tantalum disilicide (P3<sub>1</sub>12), ruthenium dopant on a silicon site, 1/18 substitution by r2SCAN meta-GGA → a-axis length 4.777 Å, c 6.613 Å, ⟨d<sub>NN</sub>⟩ (dopant site, 14-fold coordination) 2.837 Å, relative change in volume per atom 0.860 %
W2IrRh (I4/mmm), (100) surface, 7.7 Å film by r²SCAN+D3(BJ) → work function 4.77 eV
CuAu-ordered CuInS2 (P-4m2), Bi substituting for Cu, 1 in 8 by optB88-vdW (remark: doubtful: it includes the strain energy of another functional's geometry) → ΔE<sub>sub</sub> 2.15 eV
LaPd<sub>4</sub>Ga (Cmmm) by MACE-MPA-0 (machine-learned potential) → bulk elastic modulus 114 GPa
MgIn<sub>2</sub>Ga<sub>2</sub> (P4/mbm), thallium dopant on an indium site, 1/12 substitution by DFT (PBEsol) → ΔE<sub>sub</sub> 0.15 eV
Ti<sub>2</sub>Pt<sub>3</sub>S<sub>5</sub>Se<sub>5</sub> (Cm) by r²SCAN+D3(BJ) → V/N 20.7 Å3/atom
Sn<sub>2</sub>Ge<sub>8</sub>Se<sub>3</sub>S<sub>3</sub>Te<sub>4</sub> (Amm2) by r²SCANh (remark: doubtful: it includes the strain energy of another functional's geometry) → mixing enthalpy with respect to I4mm SnGe<sub>4</sub>Se<sub>3</sub>Te<sub>2</sub> and I4mm SnGe<sub>4</sub>S<sub>3</sub>Te<sub>2</sub> 3.245 meV per atom
delta-Al<sub>3</sub>Ni<sub>2</sub> by r2SCAN meta-GGA → ΔH<sub>f</sub> -0.64 eV per atom; vs observed: formation enthalpy -282.6 kJ/mol (δ)
Cs<sub>2</sub>Hg<sub>2</sub>Br<sub>2</sub>ICl<sub>3</sub> (Pm) by r2SCAN meta-GGA (remark: doubtful) → harmonic average of the effective mass of holes over crystal directions 1.711 m₀
Ba3Ru2NiO9 (P-3m1) by PBEsol+DMFT (remark: not the ground state) → largest paramagnetic-state d-shell local moment at long times 2.296 μ_B, instantaneous d-shell moment (maximum over sites) 2.631 μ_B
OsCd<sub>2</sub>C<sub>6</sub>N<sub>6</sub> (P-31m), sulfur dopant on a nitrogen site, 1/18 substitution by r2SCAN meta-GGA → a-axis length 6.452 Å, c 6.605 Å, average distance from the dopant atom to the nearest neighboring atom 1.567 Å, relative change in volume per atom 2.620 %
Y<sub>2</sub>Ni<sub>6</sub>B (Fm-3m) by DFT (PBEsol) → ΔH<sub>f</sub> -0.41 eV per atom
HfTiO4 (I41md) by PBE0 → Θ<sub>D</sub> (elastic) 581.0 K
cobalt phosphoselenide (100) surface (Pca2<sub>1</sub>), slab thickness = 11.0 Å by DFT-LDA → electron affinity (EA) 5.17 eV
PtNi<sub>2</sub> (010) surface (Cmcm), slab thickness = 11.0 Å by MS-B86bl → work function 5.16 eV
Pd<sub>2</sub>AuSn<sub>4</sub> (110) surface (C2/m), slab thickness = 11.2 Å by PET-OMat-S (machine-learned potential) → surface energy γ 0.58 J/m2